Calculated properties

We ran DFT (r2SCAN) on Ga2In2Sb3P (Cmm2, #35) (periodic 1/1 multilayer) and found that its average distance between Ga and its 4 nearest neighbours is 2.614 Å.

We ran DFT (PBEsol) on LiGaSeS (P2/m) (1 + 1 superlattice) and found that its theoretical density is 4.420 g/cm^3, its average nearest-neighbor distance is 2.549 Å, its lattice parameter a is 6.208 Å, its b is 3.627 Å, its c is 6.263 Å and its conventional unit-cell parameter β is 90.03 deg.

When Ge2N2O (Cmc2_1, #36) is calculated with PBE+D3(BJ), the effective mass of electrons is 0.33 m0.

When Cd2EuSbAs (P-3m1, #164) (periodic 2/2 multilayer) is calculated with DFT (PBE), the E_f is -0.6 eV/atom.